Computed values

* cubic Se4Sr3Zn [P-43m]: r2SCAN+rVV10 formation energy -1.63 eV/atom
* tetragonal Co2Hf2Zn(110) surface [P4/mbm]: DFT-r2SCAN workfunction 4.07 eV
* orthorhombic GePtS [Pca21]: DD-r2SCANH with spin-orbit coupling DD-r2SCANH minimum direct gap minus fundamental gap 0.54 eV
* cubic DyNd7Se8 [Fm-3m]: r2SCAN+rVV10 bulk elastic modulus 83 GPa
* triclinic InPO4·H2O [P-1]: DFT-HSE06 formation energy -1.78 eV/atom
* Ca2Pt7AlAs3 [I-4m2], (118) surface: DFT-r2SCAN surface energy γ 1.10 J m⁻²
* orthorhombic N3TaZn2 [Cmc21], interstitial Zn: the study of a defect (r2SCAN, against HSE06's band edges) defect formation energy at mid-gap under the most favorable growth conditions 2.44 eV, midgap interstitial formation energy E_form relative to the elemental phase 2.44 eV
* monoclinic Bi3SbSe6 [P21/m]: r2SCAN+rVV10 net spin moment 0.00 Bohr magnetons per atom
* TiS3 [P21/m]: the study of doping limits (r2SCAN+rVV10, against HSE06's band edges) n-type doping limit below the conduction band minimum -0.94 eV, VBM-referenced Fermi energy at the hole-doping limit -0.74 eV, lower of the n-type and p-type doping limits -0.94 eV
* LaGeS3 [P21/c]: DD-r2SCANH with spin-orbit coupling DD-r2SCANH minimum direct gap minus fundamental gap 0.24 eV
* monoclinic Te3Ti [P21/m]: r2SCAN+rVV10 crystallographic density D_x 6.56 g/cm3, energy above the convex hull of competing phases 40 meV atom⁻¹, atomisation energy per atom 3.69 eV/atom, electronic DOS g(E_F) 0.34 per eV per atom
* cubic O2Zn [Pa-3]: DFT-HSE06 calculated direct gap E_g^dir 4.64 eV, crystallographic density D_x 5.55 g/cm3, energy above the convex hull of competing phases 255 meV atom⁻¹ [experimental value: density 5.5 g/cm³ (298 K)]
* Mn5Ga2Si [I4/mmm]: DFT-r2SCAN (remark: the magnetic order is undecided) maximum atomic magnetic moment μ_max 3.51 Bohr magnetons, saturation magnetic polarisation J_s 0.76 T, spin polarization ratio at the Fermi energy (absolute value) 21 %, energy of the lowest non-ferromagnetic order relative to the ferromagnetic state -60 meV per magnetic atom
* SbAsO4 [P21/m]: r2SCAN+rVV10 crystallographic density D_x 4.94 g/cm3, energy above the convex hull of competing phases 30 meV atom⁻¹, atomisation energy per atom 4.29 eV/atom
* hexagonal Al2Hf6Pt [P-62m]: DFT-r2SCAN net spin moment 0.00 Bohr magnetons per atom
* Rb3In2Sb3 [Cmcm]: r2SCAN+rVV10 bulk elastic modulus 20 GPa